Task: estimate the rev-vdW-DF2 result for the decomposition of adsorbed AlH(hfac) to adsorbed AlH and adsorbed hfac on Ru(0001) (hfac: hexafluoroacetylacetonate) (remark: this method puts whole depositions too far uphill).
Answer: ΔE of reaction with adsorbates at infinite separation 1.00 eV

Q: What does RPBE//rev-vdW-DF2 give for the surface reaction CO(ads) → C(ads) + O(ads) on Mo(110) with CO preadsorbed at a coverage of 12.5 nm⁻² (1.12 nm² of surface per periodic cell) (remark: not checked against measurements)?
A: The ΔE of reaction with adsorbates at infinite separation is -0.24 eV.

Q: What does optB88-vdW//r2SCAN+rVV10 give for the reaction WF6 → WF5* + F* at a full inhibitor layer of bis(dimethylamino)dimethylsilane (bound by SiMe2(NMe2)2 + H* → SiC4H12N* + C2H7N; 2.1 per nm²) on a-SiO2 with a surface OH coverage of 4.1 per nm² (cell footprint 1.45 nm²) (remark: not checked against measurements; a product has no bond to the surface, and might desorb; a surface atom is drawn up, over an unknown barrier; one patch of a glass that a learned potential made; the slab has a lower form)?
A: The final-state energy with products adsorbed, relative to reactants at infinite separation is -0.77 eV.

Task: estimate the RPBE//rev-vdW-DF2 result for the MoCl(a) → Mo(a) + Cl(a) dissociation step on the Si-terminated (112) facet of tetragonal MoSi2 (remark: this method puts whole depositions too far uphill).
Answer: ΔE of reaction with adsorbates at infinite separation 0.61 eV

Task: estimate the rev-vdW-DF2 result for the reaction RuCp2* → Ru(cyclo[CCHCHCHCH])(Cp)* + H* on Al-terminated RuAl(100) (remark: this method puts whole depositions too far uphill).
Answer: ΔE of reaction with adsorbates at infinite separation -1.51 eV

Q: What does r2SCAN+rVV10//rev-vdW-DF2 give for the reaction CHC* → C2* + H* on Mo/N-terminated β-Mo2N(001) (remark: not checked against measurements)?
A: The ΔE of reaction with adsorbates at infinite separation is 0.04 eV.

Q: What does r2SCAN+rVV10//rev-vdW-DF2 give for the reaction SiH3OC(CH3)(CHC(CH3)(O))* → SiH2OC(CH3)(CHC(CH3)(O))* + H* on Si-terminated IrSi(011) (axes b < a < c) (remark: not checked against measurements; a lower, chelated state may have been missed)?
A: The ΔE of reaction with adsorbates at infinite separation is -2.41 eV.

Q: What does HSE06-D3(BJ)//r2SCAN+rVV10 with a CCSD(T) cluster correction give for the etch step (*Si)2(*SiH)GeH + H(g) → (*Si)(*SiH)GeH2 + *Si• (H• breaking the Ge-Si back bond, from the Ge side) on Si0.5Ge0.5(100)-(2×1), with one H on each dimer atom (at a site where one Ge atom starts bonded to H at 1.54, Si at 2.40, Si at 2.41, Si at 2.44 Å, 1.22 nm² cell) (remark: not checked against measurements; one random arrangement of the alloy)?
A: The ΔE_rxn (separated reactants → product) is -0.78 eV.

Q: What does rev-vdW-DF2 give for the reaction AlH2Cl* → AlHCl* + H* on Cu(111) (remark: this method puts whole depositions too far uphill)?
A: The ΔE of reaction with adsorbates at infinite separation is -0.10 eV.

Task: estimate the RPBE//rev-vdW-DF2 result for *SiFI2 → *SiI2 + *F on C54-TiSi2(111) (Si-terminated) (remark: not checked against measurements).
Answer: ΔE of reaction with adsorbates at infinite separation 0.14 eV

Task: estimate the r2SCAN+rVV10//rev-vdW-DF2 result for the reaction Al(N(CH3)2)2(Cp)* → Al(N(CH3)2)2* + (Cp)* on Al-terminated Al3Ta(110) (remark: this method puts whole depositions too far uphill).
Answer: ΔE of reaction with adsorbates at infinite separation 0.18 eV

Q: What does optB88-vdW//r2SCAN+rVV10 give for the reaction Si-H* + aniline → Si-NHPh* + H2 on Si(100)(2×1) saturated with one OH/H pair per dimer (all OH on one side of the row) (cell footprint 1.18 nm²) (remark: not checked against measurements)?
A: The final-state energy with products adsorbed, relative to reactants at infinite separation is -0.56 eV, the reaction energy from the separated reactants to the separated products is -0.46 eV, the ΔE_rxn (separated reactants → separated products, surface annealed) is -0.65 eV and the energy cost of desorbing the volatile by-product is 0.10 eV.